Calculations on the gas-phase ion-pair formation e⁻ + MoCl5(hmds) → MoCl5⁻ + hmds⁺ (rearranged) + e⁻ (hmds: bis(trimethylsilyl)amido) with r2SCAN-D4//ωB97X-D3(BJ) (remark: not checked against measurements) yield a reaction threshold energy from thermochemistry at 0 K of 3.30 eV.
With PBE0-D3(BJ)//ωB97X-D3(BJ), we obtain for the NbF4⁻ + t-Bu channel of dissociative electron attachment to gas-phase Nb(tBu)F4 (remark: not checked against measurements) a reaction threshold energy from thermochemistry at 0 K of 0.52 eV.
With CCSD(T)//ωB97X-D3(BJ), we obtain for the electron-attachment-induced fragmentation of vapor-phase WCl3Br2 into WCl3Br⁻ and neutral Br (remark: not checked against measurements; some of this molecule's thresholds have a large triples correction) a reaction threshold energy from thermochemistry at 0 K of -0.22 eV.
Calculations on the gas-phase dissociative electron attachment e⁻ + WOCl4(thf) → WOCl4⁻ + THF (thf: tetrahydrofuran) with r2SCAN-D4//ωB97X-D3(BJ) (remark: not checked against measurements) yield a reaction threshold energy from thermochemistry at 0 K of -2.53 eV.
Calculations on the gas-phase dissociative electron attachment e⁻ + PMe2(tBu) → PMe(tBu)⁻ + CH3 with B2GP-PLYP-D3(BJ)//ωB97X-D3(BJ) (remark: not checked against measurements) yield a reaction threshold energy from thermochemistry at 0 K of 2.30 eV.
Calculations on the gas-phase dissociative ionization e⁻ + Hf(NMe2)2(OMe) → Hf(NMe2)(OMe) + NMe2⁺ (rearranged) + 2 e⁻ with PBE0-D3(BJ)//ωB97X-D3(BJ) (remark: not checked against measurements) yield a reaction threshold energy from thermochemistry at 0 K of 9.65 eV.
Calculations on the gas-phase ion-pair formation e⁻ + NbF5(py) → NbF4(py)⁺ + F⁻ + e⁻ (py: pyridine) with ωB97M-V//ωB97X-D3(BJ) (remark: not checked against measurements) yield a reaction threshold energy from thermochemistry at 0 K of 8.85 eV.
Calculations on the gas-phase dissociative electron attachment e⁻ + SeMe(NEt2) → SeMe + NEt2⁻ with B2GP-PLYP-D3(BJ)//ωB97X-D3(BJ) (remark: not checked against measurements) yield a reaction threshold energy from thermochemistry at 0 K of 1.32 eV.